First-principles data

According to harmonic transition-state theory on RPBE//rev-vdW-DF2, CH* → C* + H* on Ru(0001) has a log10 of the forward rate constant in s⁻¹ (200 °C) of 4.7, a log10 of the forward rate constant in s⁻¹ (300 °C) of 6.2, a log10 of the forward rate constant in s⁻¹ (400 °C) of 7.2 and a log10 of the backward rate constant in s⁻¹ (300 °C, per site at unit coverages) of 6.6.